First-principles data

Compound	Space group	System	Theory	Remark	Result
CrAl	-	(110) film, about 11 Å thick, with Ga for the outermost Al	r²SCAN	doubtful	density of states within about 0.2 eV of the Fermi energy 0.543 states/eV per atom; spin polarisation of the electronic states near the Fermi level 7.91 %; largest local magnetic moment (spin contribution) 3.392 Bohr magnetons
AgCuZn2	I-4m2	(100) surface, 7.4 Å film	r²SCAN	-	surface energy γ 1.25 J m-2
Mg<sub>3</sub>ZnC<sub>4</sub>N<sub>8</sub>	R-3m	-	DFT-LDA	-	theoretical energy gap 2.32 eV
chalcopyrite CuAlS<sub>2</sub>	-	Cr replacing Al, 1 of 10 replaced	r²SCAN	-	a 5.271 angstrom; c 10.59 angstrom; doped-site bond distance d<sub>avg</sub>, averaged over the 4 nearest neighbours 2.315 angstrom; lattice volume change on a per-atom basis 0.188 %
NaH<sub>3</sub>N<sub>2</sub>C<sub>2</sub>O<sub>3</sub>	P2<sub>1</sub>/m	-	HSE	-	theoretical largest energy gap near the Fermi level 3.288 eV; theoretical highest occupied to lowest unoccupied eigenvalue gap 3.288 eV
intermetallic PtNi<sub>5</sub>Ga<sub>2</sub>	I4/mmm	neutral vacancy on the Ni sublattice (next to 4 Ga and 8 Ni), calculated in a cell of 32 atoms	r²SCAN	-	density of states within about 0.4 eV of the Fermi energy 0.685 states/eV per atom; spin polarisation of the electronic states near the Fermi level -50.06 %; net μ<sub>spin</sub> per cell 7.426 Bohr magnetons; largest local magnetic moment (spin contribution) 0.568 Bohr magnetons
Pb<sub>3</sub>CdS<sub>4</sub> (lead cadmium sulfide)	Imm2	(100) slab, 8.1 Å slab	SG4	-	conduction band minimum below the vacuum level 3.16 eV
intermetallic BaMg<sub>3</sub>La<sub>2</sub>	P4/mmm	-	DFT-LDA	-	density of states within about 0.4 eV of the Fermi energy 1.058 states/eV per atom
YWN<sub>3</sub> (yttrium tungsten nitride)	C2/c	-	HSE	-	theoretical min. direct gap 3.554 eV
C54 TiSi<sub>2</sub>(110) slab	Fddd	8.2 Å slab	rMS-RPBEl	-	density of states within about 0.2 eV of the Fermi energy 0.539 states/eV per atom
W7MoN8	P2	-	HSE	-	density of states within about 0.4 eV of the Fermi energy 0.423 states/eV per atom
intermetallic Co<sub>4</sub>PdAl<sub>5</sub>(110) slab	P4/mmm	7.9 Å slab	GGA-PBEsol	-	average nearest-neighbor distance ⟨d<sub>NN</sub>⟩ 2.436 angstrom; distance between the top and bottom atomic planes of the slab 6.201 angstrom; shortest interatomic distance 2.372 angstrom